DFT results

monoclinic C13H8O3S in #15 by r²SCAN+rVV10 -> mean atomic volume 9.6 Å^3/atom